DFT results

| Compound | Space group | System | Method | Remark | Formation enthalpy [eV] |
|---|---|---|---|---|---|
| 2H-molybdenum ditelluride | - | neutral molybdenum vacancy defect, Mo-rich case, periodic cell with 24 atoms | LDA | - | 3.04 |
| monoclinic tetratantalum hafnium pentacarbide | C2/m | neutral hafnium on the tantalum site (site 1 of 2), 30-atom host supercell, chemical potentials taken from the elemental phases | PET-OMat-S (machine-learned potential) | - | -0.85 |
| rhombohedral Hf3Ge3N8 | R3 | neutral nitrogen vacancy defect (next to 1 Ge and 2 Hf), 28-atom host supercell, chemical potentials taken from the elemental phases | GGA-PBEsol | - | 2.79 |
| monoclinic Mo2W2SeTe7 | Pm | neutral tungsten vacancy defect (next to 1 Se, 5 Te and 2 W), 24-atom host supercell, chemical potentials taken from the elemental phases | r2SCAN+rVV10 | - | 1.61 |
| monoclinic GaInTe2 | Pm | neutral indium vacancy defect (site 3 of 3), 24-atom host supercell, chemical potentials taken from the elemental phases | GGA-PBEsol | doubtful | 0.36 |
| PbSi2C3 | P63mc | neutral Pb vacancy, 36-atom cell, from the pure elements | SevenNet-0+D3(BJ) (machine-learned potential) | - | -2.85 |
| hexagonal Sc5GaN6 | P-6m2 | neutral nitrogen vacancy defect (site 4 of 4), 36-atom host supercell, chemical potentials taken from the elemental phases | r²SCAN | - | 2.83 |
| tetragonal cobalt distannide | I4/mcm | neutral cobalt vacancy defect, Sn-rich case, periodic cell with 24 atoms | PET-OMat-S (machine-learned potential) | - | 0.29 |
| tetragonal Sc2LaS4I | P4/mmm | neutral sulfur vacancy defect, 32-atom host supercell, chemical potentials taken from the elemental phases | GGA-PBE | doubtful: it includes the strain energy of another functional's geometry | 2.90 |
| cubic Pd2SbHg | Fm-3m | neutral palladium on the mercury site, 32-atom host supercell, chemical potentials taken from the elemental phases | PET-OMAD-S (machine-learned potential) | - | -0.34 |
| orthorhombic Cd5SSe4 | Imm2 | neutral sulfur on the selenium site (site 2 of 2), 30-atom host supercell, chemical potentials taken from the elemental phases | PET-OMat-S (machine-learned potential) | - | -0.02 |
| trigonal Pb3S2Se | P-3m1 | neutral sulfur vacancy defect, 24-atom host supercell, chemical potentials taken from the elemental phases | MACE-MPA-0 (machine-learned potential) | - | 2.02 |
| Ga2Al3As5 | Cm | neutral Al vacancy (site 2 of 3), 30-atom cell, from the pure elements | r²SCAN | doubtful | 4.35 |
| rhombohedral Ta4C3 | R3m | neutral carbon vacancy defect (site 3 of 3), C-rich case, periodic cell with 28 atoms | GGA-PBEsol | - | 0.81 |
| Sc4InN5 | R-3m | neutral N vacancy (site 3 of 3), 30-atom cell, from the pure elements | PET-OMat-S (machine-learned potential) | - | 3.72 |
| orthorhombic Sn3GeO8 | Cmmm | neutral hydrogen at an interstitial site, 24-atom host supercell, chemical potentials taken from the elemental phases | LDA | doubtful: it includes the strain energy of another functional's geometry | -0.34 |
| wurtzite AlP | P63mc | neutral O interstitial, 48-atom cell, P-rich | GGA-PBE | doubtful: it includes the strain energy of another functional's geometry | -1.48 |
| trigonal Ti2S3Se | P3m1 | neutral selenium vacancy defect, 24-atom host supercell, chemical potentials taken from the elemental phases | PET-OMat-S (machine-learned potential) | doubtful: it includes the strain energy of another functional's geometry | 1.96 |
| In2PAs | R3m | neutral In vacancy (next to 1 As and 3 P), 28-atom cell, from the pure elements | GGA-PBE | - | 3.98 |
| Li3As | Fm-3m | neutral Li vacancy (next to 8 Li), 64-atom cell, Li-rich | MACE-MPA-0+D3(BJ) (machine-learned potential) | - | 0.66 |
| InAlPSb | Pmm2 | neutral P-on-Al antisite, 32-atom cell, from the pure elements | PBE+D3(BJ) | doubtful | 1.87 |
| cuprite cuprous oxide | - | neutral interstitial oxygen, O-rich case, periodic cell with 24 atoms | GGA-PBEsol | - | 0.39 |
| tetragonal calcium oxide | I4/mmm | neutral oxygen vacancy defect, O-rich chemical potentials, 32 atoms per supercell, biaxial ε_∥ = +3% in (001) | GGA-PBE | - | 6.49 |
| CuAu-ordered GaInSb2 | P-4m2 | neutral indium vacancy defect, 32-atom host supercell, chemical potentials taken from the elemental phases | GGA-PBE | doubtful | 1.72 |
| LiPd2Sn | Fm-3m | neutral Sn-on-Li antisite, 32-atom cell, from the pure elements | GGA-PBEsol | - | 1.17 |
| Ta2O5 | Cm | neutral Ta interstitial, 42-atom cell, Ta-rich | PET-MAD-S 1.6 (machine-learned potential) | - | 2.40 |
| rhombohedral Ga2In2AsP3 | R3m | neutral indium vacancy defect (next to 1 As and 3 P), 32-atom host supercell, chemical potentials taken from the elemental phases | RPBE | - | 3.25 |
| hexagonal VMo2WSe8 | P-6m2 | neutral molybdenum vacancy defect, 36-atom host supercell, chemical potentials taken from the elemental phases | MACE-MPA-0 (machine-learned potential) | doubtful: it includes the strain energy of another functional's geometry | 3.51 |
| tetragonal Cu2BaSe2 | I4/mmm | neutral copper on the selenium site, 25-atom host supercell, chemical potentials taken from the elemental phases | GGA-PBEsol | - | 3.10 |
| cubic SnGe7 | P-43m | neutral oxygen at an interstitial site, Ge-rich case, periodic cell with 32 atoms | r²SCAN | doubtful: it includes the strain energy of another functional's geometry | -1.70 |
| trigonal Ga3PAs2 | P3m1 | neutral phosphorus vacancy defect (site 1 of 2), 36-atom host supercell, chemical potentials taken from the elemental phases | rSCAN | doubtful: it includes the strain energy of another functional's geometry | 3.49 |
| osbornite (titanium nitride) | - | neutral titanium vacancy defect, N-rich case, periodic cell with 32 atoms | MACE-MPA-0 (machine-learned potential) | - | 0.02 |